Relaxed structures from a DFT study of these cases:
- bis(ethylbenzene)molybdenum adsorbed on 4H-SiC(0001), with one OH on each top Si atom
- the reaction Mo(PhEt)2 → Mo(PhEt)* + PhEt (Mo(PhEt)2 = bis(ethylbenzene)molybdenum) on 4H-SiC(0001), with one OH on each top Si atom
- the reaction O-H* + Mo(PhEt)2 → O-Mo(PhEt)(PhEt·H)* (Mo(PhEt)2 = bis(ethylbenzene)molybdenum) on 4H-SiC(0001), with one OH on each top Si atom

They can include metastable forms and reference structures, such as a clean host or a free molecule. Learned potentials proposed many of the starting structures, and made any amorphous part.

A slab (C64H44MoO12Si48), relaxed in r2SCAN+rVV10 with the first 36 atoms held:
169
Lattice="10.6518 0 0 -5.3259 9.2248 0 0 0 35" pbc="T T F"
H 0 0 6
H 5.326 0 6
H 2.663 1.538 6
H 7.989 1.538 6
H 0 3.075 6
H 5.326 3.075 6
H -2.663 4.613 6
H 2.663 4.613 6
H 0 6.15 6
H 5.326 6.15 6
H -2.663 7.688 6
H 2.663 7.688 6
C 0 0 7.098
C 5.326 0 7.098
C 2.663 1.537 7.098
C 7.989 1.537 7.098
C 0 3.075 7.098
C 5.326 3.075 7.098
C -2.663 4.612 7.098
C 2.663 4.612 7.098
C 0 6.15 7.098
C 5.326 6.15 7.098
C -2.663 7.687 7.098
C 2.663 7.687 7.098
Si 3.551 0 7.729
Si 8.876 0 7.729
Si 0.888 1.537 7.729
Si 6.214 1.537 7.729
Si -1.775 3.075 7.729
Si 3.551 3.075 7.729
Si 0.888 4.612 7.729
Si 6.214 4.612 7.729
Si -1.775 6.15 7.729
Si 3.551 6.15 7.729
Si -4.438 7.687 7.729
Si 0.888 7.687 7.729
C 3.551 0.001 9.617
C 8.876 0.002 9.617
C 0.888 1.536 9.616
C 6.214 1.536 9.617
C -1.775 3.076 9.617
C 3.552 3.076 9.617
C 0.888 4.611 9.616
C 6.214 4.611 9.617
C -1.775 6.151 9.617
C 3.551 6.151 9.617
C -4.438 7.686 9.617
C 0.888 7.686 9.617
Si 2.663 1.539 10.245
Si 7.989 1.54 10.247
Si 0 3.073 10.246
Si 5.327 3.073 10.246
Si -2.663 4.614 10.247
Si 2.663 4.614 10.245
Si 0 6.148 10.246
Si 5.327 6.148 10.246
Si -2.662 7.689 10.246
Si 2.663 7.689 10.246
Si -5.326 9.223 10.245
Si 0.001 9.223 10.246
C 2.663 1.542 12.127
C 7.989 1.543 12.132
C 0 3.07 12.129
C 5.328 3.07 12.13
C -2.662 4.617 12.132
C 2.663 4.617 12.128
C 0.001 6.145 12.129
C 5.327 6.145 12.129
C -2.662 7.692 12.129
C 2.663 7.692 12.13
C 0.001 9.22 12.129
C 5.326 9.22 12.128
Si 1.775 0.007 12.761
Si 7.102 0.007 12.765
Si 4.438 1.53 12.761
Si 9.765 1.531 12.764
Si 1.775 3.082 12.763
Si 7.102 3.082 12.77
Si -0.886 4.606 12.765
Si 4.438 4.605 12.76
Si -3.55 6.157 12.764
Si 1.776 6.156 12.765
Si -0.886 7.68 12.763
Si 4.439 7.681 12.763
C 4.442 4.594 14.649
C 1.78 0.018 14.651
C 7.108 0.017 14.658
C 4.442 1.517 14.651
C 9.77 1.52 14.656
C 1.78 3.092 14.656
C 7.107 3.094 14.668
C -0.881 4.595 14.656
C -3.544 6.169 14.657
C 1.781 6.166 14.657
C -0.88 7.669 14.654
C 4.444 7.67 14.654
Si 2.674 1.557 15.26
Si 8.003 1.555 15.27
Si 0.012 3.054 15.267
Si 5.332 3.053 15.26
Si -2.649 4.638 15.271
Si 2.676 4.631 15.264
Si 0.013 6.129 15.267
Si 5.336 6.127 15.258
Si -2.649 7.712 15.259
Si 2.676 7.705 15.267
Si -5.314 9.204 15.263
Si 0.013 9.204 15.264
O 2.774 1.626 16.911
O 8.134 1.612 16.918
O 0.113 2.971 16.917
O 5.4 2.969 16.908
O -2.514 4.734 16.916
O 2.78 4.702 16.915
O 5.427 6.034 16.903
O 0.115 6.054 16.917
O -2.541 7.808 16.907
O 2.785 7.772 16.916
O -5.203 9.126 16.911
O 0.119 9.134 16.914
H 1.981 2.005 17.323
H -0.672 2.564 17.319
H 4.602 2.578 17.301
H 1.989 5.083 17.327
H 4.646 5.62 17.305
H -0.68 5.672 17.323
H 1.993 8.141 17.337
H -3.297 8.261 17.313
H -0.683 8.776 17.326
H 4.653 8.757 17.328
H 7.333 1.902 17.377
H 7.387 5.142 17.374
H 6.711 3.542 18.692
H 6.34 7.11 18.733
H 4.929 1.308 19.349
H -1.526 3.826 19.291
H 4.364 3.769 19.432
H 4.084 6.446 19.394
H -1.901 7.373 19.368
H 4.062 8.966 19.56
C 7.017 3.56 19.73
H 3.249 1.561 19.841
C -4.021 7.148 19.776
H 2.489 8.274 19.977
C 4.288 1.723 20.133
C 8.382 3.717 20.073
C -2.659 7.283 20.139
C 4.585 3.21 20.347
C 3.537 8.335 20.282
C 4.171 6.945 20.365
C 6.018 3.443 20.733
C 5.618 7.01 20.763
H 4.473 1.154 21.046
H 3.93 3.611 21.127
Mo 7.196 5.376 21.099
H 3.624 6.33 21.086
H 3.578 8.844 21.247
C -1.887 3.759 21.436
C -2.293 7.292 21.507
H -0.847 3.897 21.705
H -1.251 7.383 21.791
C 6.417 3.479 22.095
C 6.001 7.018 22.131
C 7.78 3.639 22.448
C -3.292 7.16 22.504
H 5.664 3.402 22.872
H 5.24 6.905 22.896
H 8.067 3.682 23.492
H -3.014 7.152 23.551

A slab (C64H44MoO12Si48), relaxed in r2SCAN+rVV10 with the first 36 atoms held:
169
Lattice="10.6518 0 0 -5.3259 9.2248 0 0 0 35" pbc="T T F"
H 0 0 6
H 5.326 0 6
H 2.663 1.538 6
H 7.989 1.538 6
H 0 3.075 6
H 5.326 3.075 6
H -2.663 4.613 6
H 2.663 4.613 6
H 0 6.15 6
H 5.326 6.15 6
H -2.663 7.688 6
H 2.663 7.688 6
C 0 0 7.098
C 5.326 0 7.098
C 2.663 1.537 7.098
C 7.989 1.537 7.098
C 0 3.075 7.098
C 5.326 3.075 7.098
C -2.663 4.612 7.098
C 2.663 4.612 7.098
C 0 6.15 7.098
C 5.326 6.15 7.098
C -2.663 7.687 7.098
C 2.663 7.687 7.098
Si 3.551 0 7.729
Si 8.876 0 7.729
Si 0.888 1.537 7.729
Si 6.214 1.537 7.729
Si -1.775 3.075 7.729
Si 3.551 3.075 7.729
Si 0.888 4.612 7.729
Si 6.214 4.612 7.729
Si -1.775 6.15 7.729
Si 3.551 6.15 7.729
Si -4.438 7.687 7.729
Si 0.888 7.687 7.729
C 3.551 0.001 9.617
C 8.877 0.001 9.616
C 0.889 1.536 9.617
C 6.214 1.536 9.617
C -1.775 3.076 9.616
C 3.551 3.076 9.617
C 0.888 4.611 9.617
C 6.213 4.611 9.617
C -1.775 6.151 9.617
C 3.551 6.151 9.617
C -4.438 7.686 9.617
C 0.888 7.686 9.617
Si 2.664 1.539 10.247
Si 7.989 1.539 10.246
Si 0 3.073 10.245
Si 5.326 3.073 10.247
Si -2.663 4.614 10.245
Si 2.664 4.614 10.245
Si 0.001 6.148 10.246
Si 5.326 6.148 10.246
Si -2.662 7.689 10.246
Si 2.663 7.689 10.246
Si -5.326 9.223 10.245
Si 0 9.223 10.247
C 2.664 1.542 12.13
C 7.989 1.542 12.129
C 0 3.07 12.127
C 5.326 3.069 12.132
C -2.663 4.616 12.128
C 2.664 4.617 12.128
C 0.001 6.145 12.129
C 5.326 6.145 12.13
C -2.662 7.691 12.129
C 2.664 7.693 12.129
C 0 9.22 12.132
C 5.326 9.22 12.128
Si 1.775 0.007 12.761
Si 7.102 0.007 12.765
Si 4.439 1.53 12.77
Si 9.764 1.53 12.763
Si 1.775 3.083 12.761
Si 7.102 3.081 12.764
Si -0.888 4.605 12.76
Si 4.439 4.606 12.766
Si -3.55 6.156 12.763
Si 1.778 6.157 12.762
Si -0.887 7.68 12.765
Si 4.439 7.681 12.765
C -0.884 4.594 14.65
C 1.779 0.018 14.65
C 7.107 0.018 14.657
C 4.444 1.519 14.668
C 9.769 1.52 14.656
C 1.779 3.095 14.651
C 7.107 3.092 14.657
C 4.445 4.596 14.659
C -3.545 6.167 14.654
C 1.784 6.168 14.653
C -0.881 7.668 14.658
C 4.444 7.671 14.657
Si 2.669 1.559 15.26
Si 8.001 1.558 15.267
Si 0.01 3.056 15.259
Si 5.339 3.057 15.27
Si -2.651 4.633 15.262
Si 2.676 4.633 15.264
Si 0.014 6.125 15.257
Si 5.339 6.132 15.267
Si -2.653 7.709 15.259
Si 2.676 7.708 15.267
Si -5.314 9.206 15.264
Si 0.014 9.199 15.273
O 2.736 1.646 16.907
O 8.101 1.64 16.917
O 0.108 2.989 16.909
O 5.468 2.998 16.919
O -2.541 4.71 16.911
O 2.782 4.705 16.914
O 0.127 6.025 16.903
O 5.448 6.065 16.916
O -2.562 7.8 16.905
O 2.777 7.785 16.917
O -5.209 9.135 16.915
O 0.149 9.106 16.919
H 1.938 2.034 17.301
H 7.313 2.041 17.319
H -0.686 2.615 17.322
H 1.979 5.064 17.324
H 7.315 5.076 17.328
H -0.625 5.568 17.312
H 4.654 5.701 17.336
H -3.347 8.201 17.309
H 1.984 8.175 17.321
H 4.652 8.756 17.329
H 4.663 2.712 17.375
H -0.604 8.699 17.376
H 4.002 1.047 18.704
H -1.597 6.699 18.714
H 1.646 0.69 19.339
H 0.835 6.576 19.305
H 6.404 0.895 19.391
H 2.029 3.185 19.393
H -3.869 7.179 19.406
H 6.938 4.659 19.552
C 4.269 1.025 19.753
H 0.36 2.791 19.821
C -1.287 6.65 19.751
H 5.319 5.239 19.966
C 5.626 0.945 20.146
C 1.4 2.687 20.136
C 0.087 6.597 20.089
C 1.796 1.215 20.288
C 6.367 5.248 20.275
C -3.743 6.677 20.371
C 3.227 1.063 20.719
C -2.29 6.699 20.754
H 1.144 0.731 21.021
H 1.521 3.223 21.08
H 6.327 7.247 21.102
Mo -0.817 8.426 21.103
H 6.439 4.736 21.237
C 5.96 0.905 21.522
C 0.475 6.584 21.452
H 1.525 6.56 21.719
H 6.997 0.827 21.829
C 3.577 1.03 22.095
C -1.887 6.686 22.116
C 4.933 0.951 22.497
C -0.515 6.625 22.464
H 2.792 1.054 22.844
H -2.64 6.732 22.895
H -0.221 6.632 23.508
H 5.183 0.917 23.551

A slab (C64H44MoO12Si48), relaxed in r2SCAN+rVV10 with the first 36 atoms held:
169
Lattice="10.6518 0 0 -5.3259 9.2248 0 0 0 35" pbc="T T F"
H 0 0 6
H 5.326 0 6
H 2.663 1.538 6
H 7.989 1.538 6
H 0 3.075 6
H 5.326 3.075 6
H -2.663 4.613 6
H 2.663 4.613 6
H 0 6.15 6
H 5.326 6.15 6
H -2.663 7.688 6
H 2.663 7.688 6
C 0 0 7.098
C 5.326 0 7.098
C 2.663 1.537 7.098
C 7.989 1.537 7.098
C 0 3.075 7.098
C 5.326 3.075 7.098
C -2.663 4.612 7.098
C 2.663 4.612 7.098
C 0 6.15 7.098
C 5.326 6.15 7.098
C -2.663 7.687 7.098
C 2.663 7.687 7.098
Si 3.551 0 7.729
Si 8.876 0 7.729
Si 0.888 1.537 7.729
Si 6.214 1.537 7.729
Si -1.775 3.075 7.729
Si 3.551 3.075 7.729
Si 0.888 4.612 7.729
Si 6.214 4.612 7.729
Si -1.775 6.15 7.729
Si 3.551 6.15 7.729
Si -4.438 7.687 7.729
Si 0.888 7.687 7.729
C 3.551 0.001 9.617
C 8.877 0.002 9.617
C 0.888 1.536 9.617
C 6.214 1.536 9.617
C -1.775 3.076 9.617
C 3.551 3.076 9.617
C 0.888 4.611 9.617
C 6.214 4.611 9.617
C -1.775 6.151 9.617
C 3.551 6.151 9.617
C -4.438 7.686 9.617
C 0.888 7.686 9.616
Si 2.663 1.539 10.246
Si 7.989 1.54 10.246
Si 0 3.073 10.246
Si 5.326 3.073 10.247
Si -2.663 4.614 10.246
Si 2.664 4.614 10.246
Si 0 6.148 10.245
Si 5.326 6.148 10.247
Si -2.663 7.689 10.246
Si 2.664 7.689 10.245
Si -5.326 9.223 10.246
Si 0 9.223 10.245
C 2.663 1.541 12.129
C 7.99 1.543 12.129
C 0 3.07 12.128
C 5.326 3.07 12.13
C -2.663 4.617 12.13
C 2.664 4.617 12.129
C 0 6.145 12.127
C 5.326 6.145 12.131
C -2.664 7.692 12.13
C 2.664 7.692 12.128
C 0.001 9.22 12.128
C 5.326 9.221 12.13
Si 1.775 0.006 12.766
Si 7.103 0.007 12.762
Si 4.439 1.53 12.763
Si 9.765 1.531 12.765
Si 1.775 3.082 12.762
Si 7.101 3.082 12.765
Si -0.888 4.606 12.763
Si 4.439 4.605 12.766
Si -3.551 6.156 12.766
Si 1.775 6.158 12.761
Si -0.888 7.68 12.76
Si 4.439 7.682 12.764
C -0.884 7.669 14.65
C 1.781 0.018 14.66
C 7.108 0.018 14.654
C 4.444 1.518 14.655
C 9.77 1.521 14.658
C 1.779 3.094 14.651
C 7.106 3.092 14.658
C -0.883 4.596 14.655
C 4.444 4.594 14.662
C -3.546 6.167 14.66
C 1.779 6.17 14.651
C 4.444 7.672 14.655
Si 2.673 1.561 15.262
Si 8.002 1.558 15.266
Si 0.012 3.057 15.266
Si 5.337 3.051 15.268
Si -2.651 4.632 15.267
Si 2.67 4.634 15.258
Si 0.011 6.131 15.26
Si 5.337 6.133 15.266
Si -2.65 7.708 15.266
Si 2.675 7.708 15.263
Si -5.314 9.207 15.27
Si 0.013 9.201 15.257
O 8.103 1.632 16.916
O 2.78 1.654 16.906
O 0.116 2.989 16.915
O 5.452 2.954 16.916
O -2.54 4.704 16.917
O 2.748 4.72 16.905
O 0.109 6.061 16.912
O 5.448 6.075 16.915
O -2.525 7.777 16.915
O 2.791 7.775 16.912
O -5.215 9.136 16.919
O 0.112 9.097 16.905
H 7.311 2.02 17.322
H 2.017 2.076 17.332
H -0.676 2.611 17.329
H 4.671 2.564 17.343
H 1.957 5.123 17.298
H 7.332 5.091 17.344
H -0.683 5.673 17.318
H 1.995 8.125 17.343
H -0.645 8.626 17.291
H 4.638 8.77 17.328
H 4.626 5.804 17.352
H -3.31 8.138 17.355
H 3.967 0.664 18.726
H 4.24 4.216 18.736
H 6.357 0.9 19.3
H 6.559 3.594 19.27
H 0.614 7.648 19.344
H 6.532 6.109 19.38
H 1.605 0.839 19.479
H 1.88 4.392 19.523
H -2.505 5.48 19.74
C 3.748 0.652 19.785
C 4.031 4.24 19.798
H 2.298 8.007 19.758
C 7.113 5.516 20.092
C 1.262 8.127 20.084
C 2.403 0.769 20.211
C 6.526 4.109 20.235
C 2.69 4.339 20.243
C 6.226 0.38 20.254
C 4.811 0.566 20.722
C 5.105 4.141 20.722
H 7.135 3.522 20.931
H 6.909 0.848 20.97
H 7.101 6.046 21.046
H 1.146 7.583 21.024
Mo 3.6 2.463 21.16
C 2.104 0.802 21.596
C 2.406 4.344 21.631
H 1.079 0.905 21.93
H 1.381 4.405 21.976
C 4.496 0.593 22.107
C 4.806 4.149 22.11
C 3.154 0.711 22.544
C 3.468 4.25 22.565
H 5.298 0.536 22.836
H 5.615 4.062 22.828
H 2.931 0.744 23.604
H 3.255 4.239 23.627

A slab (C64H44MoO12Si48), relaxed in r2SCAN+rVV10 with the first 36 atoms held:
169
Lattice="10.6518 0 0 -5.3259 9.2248 0 0 0 35" pbc="T T F"
H 0 0 6
H 5.326 0 6
H 2.663 1.538 6
H 7.989 1.538 6
H 0 3.075 6
H 5.326 3.075 6
H -2.663 4.613 6
H 2.663 4.613 6
H 0 6.15 6
H 5.326 6.15 6
H -2.663 7.688 6
H 2.663 7.688 6
C 0 0 7.098
C 5.326 0 7.098
C 2.663 1.537 7.098
C 7.989 1.537 7.098
C 0 3.075 7.098
C 5.326 3.075 7.098
C -2.663 4.612 7.098
C 2.663 4.612 7.098
C 0 6.15 7.098
C 5.326 6.15 7.098
C -2.663 7.687 7.098
C 2.663 7.687 7.098
Si 3.551 0 7.729
Si 8.876 0 7.729
Si 0.888 1.537 7.729
Si 6.214 1.537 7.729
Si -1.775 3.075 7.729
Si 3.551 3.075 7.729
Si 0.888 4.612 7.729
Si 6.214 4.612 7.729
Si -1.775 6.15 7.729
Si 3.551 6.15 7.729
Si -4.438 7.687 7.729
Si 0.888 7.687 7.729
C 3.55 0.001 9.617
C 8.877 0.001 9.617
C 0.888 1.536 9.617
C 6.214 1.536 9.616
C -1.775 3.077 9.617
C 3.551 3.076 9.617
C 0.888 4.611 9.617
C 6.214 4.611 9.617
C -1.775 6.151 9.617
C 3.551 6.151 9.617
C -4.438 7.686 9.617
C 0.888 7.686 9.617
Si 2.663 1.539 10.246
Si 7.99 1.539 10.245
Si 0 3.074 10.246
Si 5.326 3.073 10.245
Si -2.662 4.615 10.246
Si 2.663 4.614 10.246
Si 0 6.148 10.246
Si 5.326 6.148 10.247
Si -2.663 7.689 10.247
Si 2.664 7.689 10.246
Si -5.326 9.223 10.247
Si 0 9.223 10.245
C 2.662 1.542 12.13
C 7.99 1.543 12.127
C 0.001 3.071 12.13
C 5.327 3.07 12.128
C -2.662 4.618 12.129
C 2.663 4.616 12.13
C 0 6.146 12.129
C 5.326 6.145 12.13
C -2.663 7.692 12.13
C 2.664 7.692 12.129
C 0 9.22 12.127
C 5.326 9.22 12.131
Si 1.775 0.006 12.766
Si 7.101 0.008 12.76
Si 4.438 1.53 12.76
Si 9.765 1.532 12.763
Si 1.775 3.081 12.766
Si 7.103 3.082 12.762
Si -0.887 4.606 12.765
Si 4.439 4.606 12.764
Si -3.55 6.157 12.766
Si 1.774 6.157 12.762
Si -0.888 7.681 12.764
Si 4.439 7.68 12.766
C 4.442 1.519 14.65
C 1.78 0.017 14.66
C 7.104 0.021 14.65
C 9.77 1.522 14.654
C 1.781 3.093 14.66
C 7.109 3.094 14.653
C -0.882 4.596 14.658
C 4.444 4.593 14.656
C -3.546 6.167 14.659
C 1.779 6.168 14.651
C -0.883 7.671 14.657
C 4.443 7.669 14.661
Si 2.676 1.558 15.266
Si 8.002 1.559 15.261
Si 0.012 3.056 15.269
Si 5.34 3.05 15.256
Si -2.65 4.633 15.266
Si 2.674 4.636 15.263
Si 0.012 6.131 15.267
Si 5.337 6.126 15.268
Si -2.652 7.707 15.269
Si 2.67 7.71 15.256
Si -5.315 9.207 15.265
Si 0.011 9.206 15.261
O 2.802 1.624 16.914
O 8.121 1.627 16.91
O 5.443 2.944 16.903
O 0.11 2.984 16.919
O -2.549 4.707 16.917
O 2.781 4.728 16.907
O 5.449 6.033 16.918
O 0.116 6.062 16.916
O -2.546 7.78 16.919
O 2.749 7.797 16.902
O -5.207 9.146 16.914
O 0.11 9.137 16.913
H 7.328 1.981 17.343
H 4.691 2.467 17.291
H -0.691 2.614 17.324
H 2.016 5.141 17.337
H 7.314 5.101 17.322
H 4.667 5.644 17.343
H -0.675 5.681 17.329
H -3.329 8.167 17.341
H 1.961 8.203 17.299
H -0.682 8.753 17.321
H 4.625 8.862 17.345
H 2.017 1.979 17.357
H 4.015 3.733 18.697
H 4.107 7.267 18.755
H 6.121 1.588 19.338
H 6.369 4.093 19.286
H 6.44 6.76 19.335
H 1.639 3.739 19.427
H 0.955 0.046 19.455
H 1.725 7.3 19.487
H 7.779 2.074 19.731
C 3.786 3.681 19.752
C 3.874 7.265 19.811
H -2.734 8.721 19.838
C 6.74 2.116 20.069
C 6.272 3.563 20.239
C 2.433 3.703 20.167
C 2.52 7.284 20.225
C -3.774 8.704 20.174
C 6.361 7.268 20.302
C 4.845 3.647 20.698
C 4.931 7.219 20.759
H 6.675 1.567 21.01
H 6.916 4.079 20.958
H -3.666 6.71 21.006
H 1.501 0.002 21.131
Mo 3.515 5.456 21.151
C 2.121 3.694 21.549
C 2.204 7.262 21.606
H 1.088 3.728 21.874
H 1.17 7.264 21.929
C 4.517 3.633 22.08
C 4.6 7.198 22.14
C 3.166 3.656 22.505
C 3.248 7.221 22.564
H 5.315 3.619 22.816
H 5.396 7.153 22.876
H 2.932 3.662 23.563
H 3.012 7.192 23.621

A slab (C64H44MoO12Si48), relaxed in r2SCAN+rVV10 with the first 36 atoms held:
169
Lattice="10.6518 0 0 -5.3259 9.2248 0 0 0 35" pbc="T T F"
H 0 0 6
H 5.326 0 6
H 2.663 1.538 6
H 7.989 1.538 6
H 0 3.075 6
H 5.326 3.075 6
H -2.663 4.613 6
H 2.663 4.613 6
H 0 6.15 6
H 5.326 6.15 6
H -2.663 7.688 6
H 2.663 7.688 6
C 0 0 7.098
C 5.326 0 7.098
C 2.663 1.537 7.098
C 7.989 1.537 7.098
C 0 3.075 7.098
C 5.326 3.075 7.098
C -2.663 4.612 7.098
C 2.663 4.612 7.098
C 0 6.15 7.098
C 5.326 6.15 7.098
C -2.663 7.687 7.098
C 2.663 7.687 7.098
Si 3.551 0 7.729
Si 8.876 0 7.729
Si 0.888 1.537 7.729
Si 6.214 1.537 7.729
Si -1.775 3.075 7.729
Si 3.551 3.075 7.729
Si 0.888 4.612 7.729
Si 6.214 4.612 7.729
Si -1.775 6.15 7.729
Si 3.551 6.15 7.729
Si -4.438 7.687 7.729
Si 0.888 7.687 7.729
C 3.551 0.001 9.617
C 8.876 0.001 9.617
C 0.888 1.536 9.617
C 6.214 1.536 9.617
C -1.775 3.076 9.617
C 3.551 3.076 9.617
C 0.888 4.611 9.617
C 6.214 4.611 9.617
C -1.775 6.15 9.617
C 3.551 6.151 9.617
C -4.438 7.686 9.617
C 0.888 7.685 9.617
Si 2.663 1.539 10.245
Si 7.989 1.539 10.247
Si 0 3.073 10.246
Si 5.326 3.073 10.246
Si -2.663 4.613 10.247
Si 2.663 4.614 10.245
Si 0 6.147 10.247
Si 5.326 6.148 10.246
Si -2.663 7.688 10.246
Si 2.663 7.689 10.246
Si 0 9.222 10.246
Si 5.326 9.223 10.245
C 2.663 1.542 12.128
C 7.989 1.542 12.13
C 0 3.07 12.129
C 5.326 3.07 12.129
C -2.663 4.616 12.13
C 2.663 4.617 12.128
C -0.001 6.144 12.13
C 5.326 6.144 12.129
C -2.663 7.69 12.129
C 2.663 7.691 12.13
C 0.001 9.219 12.13
C 5.326 9.219 12.127
Si 1.775 0.006 12.762
Si 7.102 0.006 12.765
Si 4.439 1.53 12.762
Si 9.765 1.53 12.764
Si 1.775 3.082 12.762
Si 7.101 3.081 12.766
Si -0.888 4.605 12.766
Si 4.438 4.606 12.764
Si -3.551 6.154 12.764
Si 1.775 6.155 12.765
Si -0.888 7.68 12.765
Si 4.439 7.68 12.763
C 1.78 0.016 14.652
C 7.108 0.018 14.658
C 4.444 1.519 14.653
C 9.772 1.519 14.655
C 1.78 3.093 14.651
C 7.105 3.091 14.659
C -0.883 4.594 14.659
C 4.442 4.595 14.655
C -3.547 6.164 14.655
C 1.779 6.166 14.657
C -0.883 7.669 14.658
C 4.444 7.669 14.654
Si 2.674 1.557 15.255
Si 8.004 1.559 15.266
Si 0.014 3.053 15.266
Si 5.334 3.055 15.265
Si -2.652 4.631 15.268
Si 2.674 4.631 15.266
Si 0.011 6.129 15.269
Si 5.337 6.129 15.265
Si -2.653 7.705 15.26
Si 2.675 7.706 15.262
Si -5.313 9.203 15.265
Si 0.012 9.205 15.263
O 2.776 1.644 16.901
O 8.13 1.644 16.913
O 0.127 2.974 16.914
O 5.429 2.986 16.912
O -2.547 4.701 16.918
O 2.776 4.709 16.915
O 0.113 6.054 16.919
O 5.438 6.057 16.915
O -2.567 7.773 16.909
O 2.785 7.777 16.909
O -5.2 9.124 16.914
O 0.125 9.131 16.911
H 1.972 2.005 17.308
H 7.379 2.084 17.341
H -0.663 2.592 17.329
H 4.634 2.619 17.333
H 1.98 5.081 17.325
H 7.319 5.083 17.34
H -0.682 5.675 17.328
H 4.636 5.694 17.324
H -3.39 8.095 17.311
H 1.995 8.151 17.331
H 4.662 8.757 17.34
H -0.675 8.809 17.352
H 2.843 0.203 18.801
H 6.17 1.287 18.753
H 8.794 0.133 19.259
H -1.236 7.343 19.305
H -3.657 6.679 19.396
H 1.247 8.151 19.399
H 5.413 3.566 19.476
H 2.054 2.416 19.632
H 3.688 7.644 19.65
C 6.154 1.55 19.804
H -2.609 5.298 19.759
C 2.778 0.379 19.867
C 3.281 8.59 20.014
C -2.933 6.28 20.111
C 5.699 2.826 20.216
C 2.335 1.64 20.336
C -1.742 7.229 20.269
C 1.78 8.479 20.298
C 6.538 0.567 20.756
C -2.155 8.583 20.774
H 3.828 8.875 20.916
H -1.012 6.795 20.96
H -3.448 6.141 21.064
H 1.599 7.716 21.061
Mo 4.398 1.242 21.215
C 5.617 3.131 21.597
C 2.279 1.897 21.728
H 5.253 4.101 21.917
C 6.454 0.889 22.136
H 1.955 2.865 22.09
C -2.225 8.852 22.167
C 2.661 0.886 22.644
C 5.995 2.161 22.557
H 6.736 0.145 22.874
H -1.919 8.086 22.872
H 5.921 2.387 23.615
H 2.626 1.079 23.71
